Simulation summary

Task: estimate the r2SCAN+rVV10 result for YP(100) deposited on GaP(100), coincidence cell 2.
Answer: minimum interfacial distance 2.78 Å and interface dipole barrier -1.04 eV